First-principles data

Task: estimate the HSE06 with spin–orbit coupling result for mobile electrons in tetragonal BaAg2O4 (I41/a, tetragonal) (remark: The electrons are so heavy that they may hop rather than move in bands, which the calculation assumes).
Answer: S at carrier concentration 1e+18 cm⁻³ and T = 600 K -810 μV K⁻¹, S at carrier concentration 1e+19 cm⁻³ and T = 600 K -611 μV K⁻¹, S at carrier concentration 1e+20 cm⁻³ and T = 600 K -413 μV K⁻¹ and S at carrier concentration 1e+21 cm⁻³ and T = 600 K -215 μV K⁻¹

Q: What does r2SCAN with spin–orbit coupling give for mobile electrons in monoclinic Ba2Ti4O9F2 (C2/m, monoclinic)?
A: The S at carrier concentration 1e+18 cm⁻³ and T = 600 K is -733 μV K⁻¹, the S at carrier concentration 1e+19 cm⁻³ and T = 600 K is -534 μV K⁻¹, the S at carrier concentration 1e+20 cm⁻³ and T = 600 K is -335 μV K⁻¹ and the S at carrier concentration 1e+21 cm⁻³ and T = 600 K is -132 μV K⁻¹.

Task: estimate the r2SCAN with spin–orbit coupling result for electrons in Hf2N2S (P-3m1).
Answer: S at carrier concentration 1e+18 cm⁻³ and T = 600 K -548 μV K⁻¹, S at carrier concentration 1e+19 cm⁻³ and T = 600 K -351 μV K⁻¹, S at carrier concentration 1e+20 cm⁻³ and T = 600 K -167 μV K⁻¹ and S at carrier concentration 1e+21 cm⁻³ and T = 600 K -49 μV K⁻¹

Task: estimate the r2SCAN with spin–orbit coupling result for holes in (NH4)2NaAlF6 (Fm-3m) (remark: The holes are so heavy that they may hop rather than move in bands, which the calculation assumes).
Answer: S at carrier concentration 1e+18 cm⁻³ and T = 600 K 887 μV K⁻¹, S at carrier concentration 1e+19 cm⁻³ and T = 600 K 689 μV K⁻¹, S at carrier concentration 1e+20 cm⁻³ and T = 600 K 490 μV K⁻¹ and S at carrier concentration 1e+21 cm⁻³ and T = 600 K 291 μV K⁻¹

Task: estimate the HSE06 with spin–orbit coupling result for mobile holes (h⁺) in orthorhombic Ca2AlF7 (Pnma, orthorhombic) (remark: The holes are so heavy that they may hop rather than move in bands, which the calculation assumes).
Answer: S at carrier concentration 1e+18 cm⁻³ and T = 600 K 836 μV K⁻¹, S at carrier concentration 1e+19 cm⁻³ and T = 600 K 638 μV K⁻¹, S at carrier concentration 1e+20 cm⁻³ and T = 600 K 439 μV K⁻¹ and S at carrier concentration 1e+21 cm⁻³ and T = 600 K 240 μV K⁻¹

Task: estimate the r2SCAN with spin–orbit coupling result for electrons in Li5NbO5 (C2/m).
Answer: S at carrier concentration 1e+18 cm⁻³ and T = 600 K -735 μV K⁻¹, S at carrier concentration 1e+19 cm⁻³ and T = 600 K -537 μV K⁻¹, S at carrier concentration 1e+20 cm⁻³ and T = 600 K -341 μV K⁻¹ and S at carrier concentration 1e+21 cm⁻³ and T = 600 K -162 μV K⁻¹

Task: estimate the HSE06 with spin–orbit coupling result for holes in CuBe2GaS4 (I-42m).
Answer: S at carrier concentration 1e+18 cm⁻³ and T = 600 K 676 μV K⁻¹, S at carrier concentration 1e+19 cm⁻³ and T = 600 K 479 μV K⁻¹, S at carrier concentration 1e+20 cm⁻³ and T = 600 K 286 μV K⁻¹ and S at carrier concentration 1e+21 cm⁻³ and T = 600 K 132 μV K⁻¹

Task: estimate the r2SCAN with spin–orbit coupling result for mobile electrons in orthorhombic CdBe2Se3 (Fdd2, orthorhombic).
Answer: S at carrier concentration 1e+18 cm⁻³ and T = 600 K -434 μV K⁻¹, S at carrier concentration 1e+19 cm⁻³ and T = 600 K -250 μV K⁻¹ and S at carrier concentration 1e+20 cm⁻³ and T = 600 K -121 μV K⁻¹

Task: estimate the r2SCAN with spin–orbit coupling result for mobile electrons in rock-salt caesium iodide.
Answer: S at carrier concentration 1e+18 cm⁻³ and T = 600 K -477 μV K⁻¹, S at carrier concentration 1e+19 cm⁻³ and T = 600 K -287 μV K⁻¹, S at carrier concentration 1e+20 cm⁻³ and T = 600 K -155 μV K⁻¹ and S at carrier concentration 1e+21 cm⁻³ and T = 600 K -78 μV K⁻¹

Q: What does HSE06 with spin–orbit coupling give for mobile electrons in trigonal SrCu2GeS4 (P3221, trigonal)?
A: The S at carrier concentration 1e+18 cm⁻³ and T = 600 K is -601 μV K⁻¹, the S at carrier concentration 1e+19 cm⁻³ and T = 600 K is -403 μV K⁻¹, the S at carrier concentration 1e+20 cm⁻³ and T = 600 K is -213 μV K⁻¹ and the S at carrier concentration 1e+21 cm⁻³ and T = 600 K is -66 μV K⁻¹.

Task: estimate the HSE06 with spin–orbit coupling result for electrons in WO3 (P-421m).
Answer: S at carrier concentration 1e+18 cm⁻³ and T = 600 K -584 μV K⁻¹, S at carrier concentration 1e+19 cm⁻³ and T = 600 K -387 μV K⁻¹, S at carrier concentration 1e+20 cm⁻³ and T = 600 K -196 μV K⁻¹ and S at carrier concentration 1e+21 cm⁻³ and T = 600 K -41 μV K⁻¹

Q: What does r2SCAN with spin–orbit coupling give for mobile holes (h⁺) in tetragonal Cu3AsO4 (I-42m, tetragonal) (remark: The undoped crystal's own electrons and holes change the coefficient by 10 μV/K or more up to 10²¹ per cm³ at 300 K, up to 10²¹ at 600 K and up to 10²¹ at 900 K, and the second set's often at heavier doping and lower temperature too. Those values, of which some even have their sign reversed, hang on the overlap, and on giving electrons and holes the same relaxation time. r2SCAN can close a real gap. HSE06 gives these bands a gap of 0.39 eV)?
A: The S at carrier concentration 1e+18 cm⁻³ and T = 600 K is -49 μV K⁻¹, the S at carrier concentration 1e+19 cm⁻³ and T = 600 K is -49 μV K⁻¹, the S at carrier concentration 1e+20 cm⁻³ and T = 600 K is -48 μV K⁻¹ and the S at carrier concentration 1e+21 cm⁻³ and T = 600 K is -32 μV K⁻¹.

Task: estimate the HSE06 with spin–orbit coupling result for mobile holes (h⁺) in rhombohedral MgZrO3 (magnesium zirconium trioxide) (R3c, rhombohedral).
Answer: S at carrier concentration 1e+18 cm⁻³ and T = 600 K 895 μV K⁻¹, S at carrier concentration 1e+19 cm⁻³ and T = 600 K 696 μV K⁻¹, S at carrier concentration 1e+20 cm⁻³ and T = 600 K 498 μV K⁻¹ and S at carrier concentration 1e+21 cm⁻³ and T = 600 K 299 μV K⁻¹

Q: What does HSE06 give for mobile electrons in tetragonal Tb2O2Te (terbium oxide telluride) (I4/mmm, tetragonal)?
A: The S at carrier concentration 1e+18 cm⁻³ and T = 600 K is -685 μV K⁻¹, the S at carrier concentration 1e+19 cm⁻³ and T = 600 K is -487 μV K⁻¹, the S at carrier concentration 1e+20 cm⁻³ and T = 600 K is -288 μV K⁻¹ and the S at carrier concentration 1e+21 cm⁻³ and T = 600 K is -93 μV K⁻¹.

Q: What does r2SCAN with spin–orbit coupling give for mobile electrons in monoclinic K3BAs2 (C2/c, monoclinic)?
A: The S at carrier concentration 1e+18 cm⁻³ and T = 600 K is -652 μV K⁻¹, the S at carrier concentration 1e+19 cm⁻³ and T = 600 K is -455 μV K⁻¹, the S at carrier concentration 1e+20 cm⁻³ and T = 600 K is -262 μV K⁻¹ and the S at carrier concentration 1e+21 cm⁻³ and T = 600 K is -91 μV K⁻¹.

Q: What does r2SCAN with spin–orbit coupling give for mobile electrons in double perovskite NaBa2ReO6?
A: The S at carrier concentration 1e+18 cm⁻³ and T = 600 K is -697 μV K⁻¹, the S at carrier concentration 1e+19 cm⁻³ and T = 600 K is -499 μV K⁻¹, the S at carrier concentration 1e+20 cm⁻³ and T = 600 K is -303 μV K⁻¹ and the S at carrier concentration 1e+21 cm⁻³ and T = 600 K is -123 μV K⁻¹.

Task: estimate the r2SCAN with spin–orbit coupling result for mobile electrons in orthorhombic Y3ScO6 (Cmc21, orthorhombic).
Answer: S at carrier concentration 1e+18 cm⁻³ and T = 600 K -742 μV K⁻¹, S at carrier concentration 1e+19 cm⁻³ and T = 600 K -544 μV K⁻¹, S at carrier concentration 1e+20 cm⁻³ and T = 600 K -346 μV K⁻¹ and S at carrier concentration 1e+21 cm⁻³ and T = 600 K -148 μV K⁻¹

Q: What does HSE06 with spin–orbit coupling give for mobile electrons in zeolite Li-ABW (LiAlSiO4·H2O)?
A: The S at carrier concentration 1e+18 cm⁻³ and T = 600 K is -497 μV K⁻¹, the S at carrier concentration 1e+19 cm⁻³ and T = 600 K is -302 μV K⁻¹ and the S at carrier concentration 1e+20 cm⁻³ and T = 600 K is -127 μV K⁻¹.

Q: What does r2SCAN with spin–orbit coupling give for electrons in HgTe (P3221) (remark: The undoped crystal's own electrons and holes change the coefficient by 10 μV/K or more up to 10¹⁹ per cm³ at 900 K, and the second set's often at heavier doping and lower temperature too. Those values hang on the gap, and on giving electrons and holes the same relaxation time. r2SCAN usually makes a gap too narrow. HSE06 gives these bands a gap of 0.89 eV)?
A: The S at carrier concentration 1e+18 cm⁻³ and T = 600 K is -563 μV K⁻¹, the S at carrier concentration 1e+19 cm⁻³ and T = 600 K is -375 μV K⁻¹, the S at carrier concentration 1e+20 cm⁻³ and T = 600 K is -196 μV K⁻¹ and the S at carrier concentration 1e+21 cm⁻³ and T = 600 K is -72 μV K⁻¹.

Task: estimate the r2SCAN with spin–orbit coupling result for mobile electrons in orthorhombic BaCu2S2.
Answer: S at carrier concentration 1e+18 cm⁻³ and T = 600 K -638 μV K⁻¹, S at carrier concentration 1e+19 cm⁻³ and T = 600 K -440 μV K⁻¹, S at carrier concentration 1e+20 cm⁻³ and T = 600 K -244 μV K⁻¹ and S at carrier concentration 1e+21 cm⁻³ and T = 600 K -65 μV K⁻¹

Task: estimate the HSE06 with spin–orbit coupling result for mobile electrons in monoclinic Ba2MoO3F4 (Cc, monoclinic).
Answer: S at carrier concentration 1e+18 cm⁻³ and T = 600 K -754 μV K⁻¹, S at carrier concentration 1e+19 cm⁻³ and T = 600 K -555 μV K⁻¹, S at carrier concentration 1e+20 cm⁻³ and T = 600 K -357 μV K⁻¹ and S at carrier concentration 1e+21 cm⁻³ and T = 600 K -162 μV K⁻¹

Task: estimate the HSE06 result for mobile holes (h⁺) in β-PrZnPO (R-3m, rhombohedral).
Answer: S at carrier concentration 1e+18 cm⁻³ and T = 600 K 598 μV K⁻¹, S at carrier concentration 1e+19 cm⁻³ and T = 600 K 400 μV K⁻¹, S at carrier concentration 1e+20 cm⁻³ and T = 600 K 205 μV K⁻¹ and S at carrier concentration 1e+21 cm⁻³ and T = 600 K 43 μV K⁻¹

Q: What does HSE06 give for holes in SmCuP2 (I4/mmm)?
A: The S at carrier concentration 1e+18 cm⁻³ and T = 600 K is -3 μV K⁻¹, the S at carrier concentration 1e+19 cm⁻³ and T = 600 K is -3 μV K⁻¹, the S at carrier concentration 1e+20 cm⁻³ and T = 600 K is -4 μV K⁻¹ and the S at carrier concentration 1e+21 cm⁻³ and T = 600 K is -15 μV K⁻¹.

Q: What does HSE06 with spin–orbit coupling give for mobile holes (h⁺) in tetragonal LiUO2(AsO4)·4H2O (P4/n, tetragonal) (remark: The holes are so heavy that they may hop rather than move in bands, which the calculation assumes)?
A: The S at carrier concentration 1e+18 cm⁻³ and T = 600 K is 773 μV K⁻¹, the S at carrier concentration 1e+19 cm⁻³ and T = 600 K is 575 μV K⁻¹, the S at carrier concentration 1e+20 cm⁻³ and T = 600 K is 376 μV K⁻¹ and the S at carrier concentration 1e+21 cm⁻³ and T = 600 K is 172 μV K⁻¹.

Q: What does r2SCAN with spin–orbit coupling give for mobile electrons in zircon erbium vanadate?
A: The S at carrier concentration 1e+18 cm⁻³ and T = 600 K is -608 μV K⁻¹, the S at carrier concentration 1e+19 cm⁻³ and T = 600 K is -411 μV K⁻¹, the S at carrier concentration 1e+20 cm⁻³ and T = 600 K is -220 μV K⁻¹ and the S at carrier concentration 1e+21 cm⁻³ and T = 600 K is -74 μV K⁻¹.

Q: What does r2SCAN with spin–orbit coupling give for mobile electrons in monoclinic Bi2ZnF8 (C2/m, monoclinic)?
A: The S at carrier concentration 1e+18 cm⁻³ and T = 600 K is -736 μV K⁻¹, the S at carrier concentration 1e+19 cm⁻³ and T = 600 K is -538 μV K⁻¹, the S at carrier concentration 1e+20 cm⁻³ and T = 600 K is -340 μV K⁻¹ and the S at carrier concentration 1e+21 cm⁻³ and T = 600 K is -150 μV K⁻¹.

Q: What does r2SCAN with spin–orbit coupling give for mobile electrons in orthorhombic Sc2SeS2 (Immm, orthorhombic)?
A: The S at carrier concentration 1e+18 cm⁻³ and T = 600 K is -626 μV K⁻¹, the S at carrier concentration 1e+19 cm⁻³ and T = 600 K is -430 μV K⁻¹, the S at carrier concentration 1e+20 cm⁻³ and T = 600 K is -256 μV K⁻¹ and the S at carrier concentration 1e+21 cm⁻³ and T = 600 K is -128 μV K⁻¹.

Q: What does HSE06 with spin–orbit coupling give for mobile holes (h⁺) in CuPt-ordered Ga2AsP (R3m, rhombohedral)?
A: The S at carrier concentration 1e+18 cm⁻³ and T = 600 K is 533 μV K⁻¹, the S at carrier concentration 1e+19 cm⁻³ and T = 600 K is 341 μV K⁻¹, the S at carrier concentration 1e+20 cm⁻³ and T = 600 K is 179 μV K⁻¹ and the S at carrier concentration 1e+21 cm⁻³ and T = 600 K is 75 μV K⁻¹.

Q: What does HSE06 with spin–orbit coupling give for mobile electrons in orthorhombic CaTiS3 (calcium titanium sulfide) (Pnma, orthorhombic)?
A: The S at carrier concentration 1e+18 cm⁻³ and T = 600 K is -659 μV K⁻¹, the S at carrier concentration 1e+19 cm⁻³ and T = 600 K is -461 μV K⁻¹, the S at carrier concentration 1e+20 cm⁻³ and T = 600 K is -265 μV K⁻¹ and the S at carrier concentration 1e+21 cm⁻³ and T = 600 K is -93 μV K⁻¹.

Task: estimate the r2SCAN with spin–orbit coupling result for mobile electrons in cubic MgHg3Te4 (P-43m, cubic) (remark: The undoped crystal's own electrons and holes change the coefficient by 10 μV/K or more up to 10¹⁸ per cm³ at 600 K and up to 10¹⁸ at 900 K, and the second set's often at heavier doping and lower temperature too. Those values hang on the gap, and on giving electrons and holes the same relaxation time. r2SCAN usually makes a gap too narrow. HSE06 gives these bands a gap of 0.48 eV).
Answer: S at carrier concentration 1e+18 cm⁻³ and T = 600 K -137 μV K⁻¹ and S at carrier concentration 1e+19 cm⁻³ and T = 600 K -82 μV K⁻¹

Q: What does HSE06 with spin–orbit coupling give for mobile holes (h⁺) in tetragonal Li2TaNbO6 (P4mm, tetragonal)?
A: The S at carrier concentration 1e+18 cm⁻³ and T = 600 K is 780 μV K⁻¹, the S at carrier concentration 1e+19 cm⁻³ and T = 600 K is 582 μV K⁻¹, the S at carrier concentration 1e+20 cm⁻³ and T = 600 K is 383 μV K⁻¹ and the S at carrier concentration 1e+21 cm⁻³ and T = 600 K is 186 μV K⁻¹.

Task: estimate the r2SCAN with spin–orbit coupling result for mobile holes (h⁺) in trigonal CaSbAsO6 (P-31c, trigonal) (remark: The holes are so heavy that they may hop rather than move in bands, which the calculation assumes).
Answer: S at carrier concentration 1e+18 cm⁻³ and T = 600 K 856 μV K⁻¹, S at carrier concentration 1e+19 cm⁻³ and T = 600 K 658 μV K⁻¹, S at carrier concentration 1e+20 cm⁻³ and T = 600 K 460 μV K⁻¹ and S at carrier concentration 1e+21 cm⁻³ and T = 600 K 265 μV K⁻¹